r2SCAN+rVV10 gives Zr2Te4O11Br2 (space group P-1) a theoretical band gap of 3.01 eV.
HSE06 predicts that Cu2Ta4O11 (space group C2/c) has a theoretical band gap of 2.52 eV.
HSE06 gives Fr2BaZn3F12 (space group R-3m) a theoretical band gap of 0.00 eV.
HSE06 gives Rb8ZrMo6O24 (space group C2/m) a theoretical band gap of 5.47 eV.
HSE06 gives Rb5GaAs2 (space group R-3m) a theoretical band gap of 0.00 eV.
HSE06 predicts that Ti2PdSi2 (space group P4/mbm) has a theoretical band gap of 0.00 eV.
Measurements on PbBiO2Br (anti-ThCr2Si2 type) find a band gap of 2.47 eV. HSE06 gives PbBiO2Br (space group Cmcm) a theoretical band gap of 2.87 eV.
HSE06 predicts that C16H13ClO3S (space group P-1) has a theoretical band gap of 3.95 eV.
GW (G0W0@r2SCAN) gives Sr2ZrGeO6 (space group Fm-3m) a theoretical band gap of 6.62 eV.
HSE06 gives C28H20Cl6N4 (space group P-1) a theoretical band gap of 2.30 eV.
r2SCAN gives Ca2Zn4InGe3 (space group P-4m2) a theoretical band gap of 0.00 eV.
HSE06 predicts that Ta2W2O11 (space group C2) has a theoretical band gap of 3.55 eV.
r2SCAN gives KAlF4 (space group P4/mmm) a theoretical band gap of 7.92 eV.
r2SCAN+rVV10 gives BiIn2GaI6 (space group R3) a theoretical band gap of 1.17 eV.
r2SCAN+rVV10 predicts that Zn(HSeO3)2·4H2O (space group C2/c) has a theoretical band gap of 5.10 eV.
r2SCAN predicts that Y2Rh5Zn5 (space group Pmmm) has a theoretical band gap of 0.00 eV.